Compound & Symmetry & System & Theory & Remark & ²⁹Si A-tensor principal component of least magnitude [MHz] & Middle principal silicon-29 HFC value by magnitude [MHz] & Largest-magnitude principal value of the ²⁹Si hyperfine tensor [MHz] \\
\hline
4H-SiC & P63mc, no. 186 & complex of a C-on-Si antisite defect and a vanadium dopant on a Si site, 4H polytype, charge -1, spin 1, on the quasi-cubic site of Si and the quasi-cubic site of Si, about C1 symmetry, nucleus: Si with 4 C at 1.83 to 1.90 Å, 3.11 Å from the atom with the most spin & DFT-HSE06 & the isotropic part lacks core polarization & -14.4 & -14.6 & -17.1 \\